When the bond scission of adsorbed BCl3 that gives BCl2* and Cl* on rhodium (100) is calculated with RPBE//rev-vdW-DF2 (remark: not checked against measurements), the reaction energy for separately adsorbed reactants and products is -0.97 eV.